DFT results

Ti at the (114)[1-10] Σ9 STGB of fcc Cu, substitutional at Cu site, 3.69 solute atoms/nm² / PBEsol + Landauer transport (remark: the same calculation in r2SCAN missed its lab check on pure metals' clean boundaries; a lower structure may exist; may not be converged) / increase in resistance-area product over the clean boundary: 0.294 fΩ m² / resistance–area product (RA): 0.412 fΩ m² / average electron reflection coefficient: 31.9 % / area-normalized Landauer conductance: 0.7732 ×10¹⁵ S/m²
Ta at the Σ5 (210)[001] symmetric tilt grain boundary in fcc Ir, substitutional at Ir site, 3.03 solute atoms/nm² / PBEsol with spin–orbit coupling + Landauer transport (remark: the same calculation in r2SCAN missed its lab check on pure metals' clean boundaries; may not be converged) / increase in resistance-area product over the clean boundary: 0.211 fΩ m² / resistance–area product (RA): 0.708 fΩ m² / average electron reflection coefficient: 58.1 % / area-normalized Landauer conductance: 0.8206 ×10¹⁵ S/m²
Ni at the Σ11 (113) symmetric tilt boundary about [1-10] in fcc Rh, substitutional at Rh site, 2.78 solute atoms/nm² / PBEsol + Landauer transport (remark: the same calculation in r2SCAN missed its lab check on pure metals' clean boundaries; what a magnetic solute adds depends strongly on the functional; the functionals differ on the solute's moment; may not be converged; its magnetic state is unsure) / increase in resistance-area product over the clean boundary: 0.035 fΩ m² / resistance–area product (RA): 0.236 fΩ m² / average electron reflection coefficient: 35.6 % / area-normalized Landauer conductance: 1.509 ×10¹⁵ S/m²
Mg-decorated Σ9 (114)[1-10] symmetric tilt grain boundary in bcc Mo, substitutional at Mo site, 2.37 solute atoms/nm² / LAK + Landauer transport (remark: the same calculation in r2SCAN missed its lab check on pure metals' clean boundaries; may not be converged) / increase in resistance-area product over the clean boundary: 0.028 fΩ m² / resistance–area product (RA): 0.987 fΩ m² / average electron reflection coefficient: 53.9 % / area-normalized Landauer conductance: 0.5459 ×10¹⁵ S/m²
S at the (10-11)[1-210] symmetric tilt grain boundary in hcp Ru, substituting for Ru, 2.53 solute atoms per nm² / r²SCAN + Landauer transport (remark: this method missed its lab check on pure metals' clean boundaries; may not be converged) / increase in resistance-area product over the clean boundary: 0.31 fΩ m² / resistance–area product (RA): 0.595 fΩ m² / average electron reflection coefficient: 49.1 % / area-normalized Landauer conductance: 0.8261 ×10¹⁵ S/m²
Mn substituting for Ni at the Σ3 (112)[1-10] symmetric tilt grain boundary in CsCl-type NiAl, 4.98 solute atoms per nm² / r²SCAN + Landauer transport (remark: this method missed its lab check on pure metals' clean boundaries; what a magnetic solute adds depends strongly on the functional; may not be converged) / increase in resistance-area product over the clean boundary: 0.344 fΩ m² / resistance–area product (RA): 0.635 fΩ m² / average electron reflection coefficient: 40.0 % / area-normalized Landauer conductance: 0.6295 ×10¹⁵ S/m²
C in an interstitial site of the Σ3 (112)[1-10] symmetric tilt boundary of CsCl-type RuAl, solute coverage 1.15 atoms/nm² / PBEsol + Landauer transport (remark: the same calculation in r2SCAN missed its lab check on pure metals' clean boundaries) / increase in resistance-area product over the clean boundary: 0.066 fΩ m² / resistance–area product (RA): 0.687 fΩ m² / average electron reflection coefficient: 48.4 % / area-normalized Landauer conductance: 0.7042 ×10¹⁵ S/m²
interstitial O at a high-Σ asymmetric grain boundary in bcc W (Σ75, (3 -4 0)/(2 -11 10), 52.2°), site at rank 2 of 117 in descending stability according to a machine-learned interatomic potential, solute atoms per area 0.66 nm⁻² / r²SCAN + Landauer transport (remark: this method missed its lab check on pure metals' clean boundaries) / increase in resistance-area product over the clean boundary: 0.015 fΩ m² / resistance–area product (RA): 1.64 fΩ m² / mean electron reflection probability for incidence from the (3 -4 0) grain: 57.0 % / mean electron reflection probability for incidence from the (2 -11 10) grain: 57.4 % / area-normalized Landauer conductance: 0.3488 ×10¹⁵ S/m²